Simulation summary

Ta2ZrSe6 in #12 / r2SCAN+rVV10 / electric field gradient (EFG) Vzz at zirconium nuclei -4.72 ×10²¹ V/m² / asymmetry parameter η of the Zr EFG tensor 0.54 / magnitude of e²qQ/h at the Zr site 20.1 MHz / highest zero-field quadrupole resonance frequency of the Zr nuclei 5.73 MHz / electric field gradient (EFG) Vzz at tantalum nuclei -16.1 ×10²¹ V/m² / asymmetry parameter η of the Ta EFG tensor 0.28
Ir3MoZr4 in #139 / r2SCAN (remark: metallic, and in good metals electrons carry most of the heat) / ratio of bulk modulus to shear modulus 2.61 / longitudinal speed of sound 4.97 km/s / shear wave velocity 2.50 km/s / average acoustic velocity 2.81 km/s / TD 320 K / κph,min 0.81 W/m-K
Pt5Fe2 in #15 / r2SCAN / Fe 3d partial density of states at the Fermi level per eV per Fe atom 0.76 / Pt 5d partial density of states at the Fermi level per eV per Pt atom 0.49
Ni8ScLa3 in #160 / r2SCAN / width of the hyperbolic region 0.00 eV / mean ε2 over 800–2500 nm (interband only, no Drude term) 54
FeMnSb in #62 / r2SCAN / atomic volume 17.8 Å³/atom
PtAlSe4 in P2/m / r2SCAN+rVV10 / C_abs/V of a small sphere in water (400–700 nm) 15 μm²/μm³ / C_abs/V of a small sphere in water (700–1350 nm) 4.8 μm²/μm³
IrAgTe4 in #10 / r2SCAN+rVV10 / average Ag Bader charge 0.09 e / average Ir Bader charge -0.36 e / average Te Bader charge 0.07 e
Ag3CaBa2Sb4 in #115 / r2SCAN+rVV10 / Drude plasma energy ħΩ_p 3.98 eV / vF,rms 12.2 ×10⁵ m/s / product of resistivity and mean free path 39.8 ×10⁻¹⁶ Ω m² / lowest Drude plasma frequency 0.19 eV / plasma frequency along the direction where it is highest 4.87 eV / resistivity scaling figure of merit ρλ for the best axis 26.6 ×10⁻¹⁶ Ω m²
In2Y2SeS3 in #156 / r2SCAN+rVV10 shifted to the HSE06 gap / RI (long-wavelength limit) 2.80 / clamped-ion dielectric permittivity ε(∞) 7.82 / 589 nm refractive index 3.13 / Δn (long-wavelength limit) 0.108 / 589 nm birefringence 0.116 / direct absorption onset at α = 1 μm⁻¹ 2.53 eV
Al2MgSe4 in #111 / r2SCAN+rVV10 shifted to the HSE06 gap / RI (long-wavelength limit) 2.27 / clamped-ion dielectric permittivity ε(∞) 5.15 / 589 nm refractive index 2.37 / Δn (long-wavelength limit) 0.014 / 589 nm birefringence 0.021 / V-number 18
Fe6O7F5 in #6 / r2SCAN+U / electron occupation of the 3d subshell per iron atom 5.6 / occupied Fe 3d band centre relative to the VBM -5.63 eV / electron occupation of the 2p subshell per oxygen atom 5.1 / occupied O 2p band centre relative to the VBM -2.54 eV / electron occupation of the 2p subshell per fluorine atom 5.7 / occupied F 2p band centre relative to the VBM -4.44 eV
Sr(OH)2 in Pnma / r2SCAN / average Sr Bader charge 1.65 e / average O Bader charge -1.37 e / average H Bader charge 0.54 e
Sn4IrNi3Sr2 in #115 / r2SCAN / computed band gap including spin-orbit coupling 0.00 eV
Fe3Cd2O8 in #5 / r2SCAN+U / density of states effective mass for electrons 2.5 m_0 / conduction band effective density of states Nc at 300 K 1e+20 cm^-3 / E(next same-spin CB) − E(lowest CB) 0.55 eV / spin splitting between the conduction band edges 1.01 eV / effective hole mass 5.2 m_0 / valence band DOS mass 5.9 m_0
Co4BaSb2O12 in #87 / r2SCAN+U shifted to the HSE06 gap / RI (long-wavelength limit) 2.15 / clamped-ion dielectric permittivity ε(∞) 4.60 / 589 nm refractive index 2.22 / Δn (long-wavelength limit) 0.106 / 589 nm birefringence 0.115 / V-number 22
LaHfB4 in P6/mmm / r2SCAN / bare Drude plasma energy 5.00 eV / lowest of the three principal unscreened plasma energies 3.54 eV / first (lowest) plasmon energy 20.89 eV / solar absorptance at zero transmittance 49 % / visible transmittance T_vis at a film thickness of 10 nm 23 % / width of the hyperbolic region 0.00 eV